Simulation summary

## Zn3BeSeS3 (R3m)
GLLB-SC results
mean electron effective mass: 0.24 m_e